DFT results

Task: estimate the r²SCAN on HSE06 geometries result for a vacancy–H defect pair (Va_N–H_i) in wurtzite GaN in P6_3mc, #186 (charge +1, spin 1/2, about Cs symmetry, nucleus: Ga with 4 N at 1.94 to 1.95 Å, 3.12 Å from the atom with the most spin, mean of 2 alike) (remark: this charge is never the stable one; the sign means little, as η is near 1).
Answer: ⁶⁹Ga quadrupole coupling constant 5.22 MHz

Q: What does LC-ωPBE-D3(BJ)/SMD//B3LYP-D4 with no outer waters give for the aqueous conversion of [AgI(H2O)] (linear, singlet) to [AgI(H2O)2] (T-shaped, singlet) (balanced by liquid water) (remark: not checked against measurements)?
A: The standard free energy change ΔG° at 25 °C is 4.3 kJ/mol.

Q: What does r²SCAN+rVV10 give for an N atom (in C4H12NO3Si; bonded to 2 C and Si; accepting an H bond from O) of the adsorbed product of the step O-SiMe2(NMe2)* + O3 → O-SiMe(NMe2)(CH2-OOOH)* (earlier: SiMe2(NMe2)2 binds at O-H and loses NMe2 as HNMe2) on (101) surface of α-cristobalite SiO2 with a single-silanol density of 4.9 nm⁻² (surface coverage 0.61 nm⁻²) (remark: the product may have lower forms)?
A: The d(N–C) is 1.47 Å, the d(N–Si) is 1.74 Å, the accepted H-bond length (H···acceptor, O donor) is 1.71 Å and the height relative to the topmost heavy atom of the surface before adsorption is 1.7 Å.

Task: estimate the r2SCAN result for an In atom (neighbours O at 2.11, 2.15, 2.16, 2.24, 2.34 and 2.53 Å; nearest metal Ga at 3.14 Å; 2.52 Å from the defect) at interstitial H (charge 0; as H on metal; nearest metals Zn at 1.7 Å, In at 2.5 Å, Ga at 2.6 Å, In at 2.7 Å and In at 2.7 Å) in amorphous phase of In-Ga-Zn-O with 2:1:1 cation stoichiometry (remark: a learned potential made the glass; this form is never the stable one in HSE06).
Answer: s-projected atomic spin population (PAW sphere) -0.004 electrons, np↑ − np↓ within the atomic PAW sphere -0.002 electrons and local d spin magnetization in the PAW sphere 0.003 electrons

Task: estimate the optB88-vdW//rev-vdW-DF2 result for the surface step CH3OH* + Cl* → CH3O* + HCl* on the (111) face of nickel (remark: not checked against measurements).
Answer: reaction energy with each species adsorbed separately 1.06 eV

Q: What does RPBE//rev-vdW-DF2 give for SiClF2* → SiClF* + F* on the Si-terminated TaSi2(10-12) surface (remark: the top lies below the separated reactants or products)?
A: The Ea from the adsorbed reactant is 0.25 eV.

Q: What does r²SCAN+rVV10 give for a shorted capacitor of polar (Pca21) Hf0.5Zr0.5O2 (111) between Ru(0001) electrodes (6 cation planes thick, ordered alloy, hcp Ru strained to fit the film, abrupt single-domain model, polarization counted from cubic fluorite, with Si in place of all the outermost cations at its top interface, polarized toward the top interface) (remark: not checked against measurements; the film became distorted at an interface)?
A: The Δ(E_CBM − EF) at the top interface relative to the stoichiometric termination is 0.30 eV.

Task: estimate the r²SCAN+rVV10 result for a C atom (in CH3O; bonded to 3 H and O) of reacted MeOH (split into CH3O (on Al) and H (on N)) on clean AlN(10-10) (surface coverage 1.08 nm⁻²) (remark: other products may be lower).
Answer: minimum C–H bond length 1.09 Å, C-H bond length (max) 1.10 Å, d(C–O) 1.40 Å and height relative to the topmost heavy atom of the surface before adsorption 2.7 Å

Task: estimate the transition-state theory on rev-vdW-DF2//r²SCAN+rVV10 result for the reaction nPrCOOH → C4H7O* + O* + H* (in which further bonds part too; nPrCOOH = butanoic acid) on clean tungsten (110) surface (10 Pa gas pressure, 1.13 nm² cell) (remark: this method missed its lab check on sticking probabilities; other bonds change too; the adsorbed molecule has a nearly broken bond; with estimated vibrations).
Answer: log10 of the site-normalised net rate (s⁻¹) at 150 °C, parallel reactions not considered 4.4, log10 of the site-normalised net rate (s⁻¹) at 250 °C, parallel reactions not considered 4.4, log10 of the site-normalised net rate (s⁻¹) at 350 °C, parallel reactions not considered 4.4 and log10 of the site-normalised net rate (s⁻¹) at 450 °C, parallel reactions not considered 4.3

Task: estimate the r²SCAN+rVV10 result for the reaction AsH3(g) → AsH2* + H* (dissociative adsorption) at the two atoms of one dimer (bare Ge and bare Ge) on clean Ge(001)-2×1, strained by +1.5% in its plane (2.64 nm² cell).
Answer: As–Ge distance for the bond formed in the reaction, in the product 2.45 Å and H–Ge distance for the bond formed in the reaction, in the product 1.54 Å

Task: estimate the LDA result for Al-doped wurtzite Ga0.75Sc0.25N with Al on 8.33% of cation sites (fully relaxed, single Ga32Sc12Al4N48 SQS, single domain) (remark: not checked against measurements).
Answer: elastic modulus C11 306 GPa, elastic modulus C12 148 GPa, elastic modulus C13 126 GPa, elastic modulus C33 265 GPa and elastic modulus C44 81 GPa

Task: estimate the r²SCAN+rVV10 result for the reaction Hf(NMe2)4 → Hf(NMe2)3* + NMe2* (Hf(NMe2)4 = tetrakis(dimethylamido)hafnium) at a full inhibitor layer of ethanol (bound by EtOH → C2H5O* + ½ H2; 5.7 per nm²), less one molecule per cell, on clean ruthenium (0001) surface (slab cell with a surface area of 1.57 nm²) (remark: an unconfirmed saddle; the inhibitors move aside, over an unknown barrier).
Answer: Bader net atomic charge of the reacting Ru at the saddle point 0.20 e, Bader net atomic charge of the reacting Hf at the saddle point 2.49 e and Bader net atomic charge of the reacting N at the saddle point -1.08 e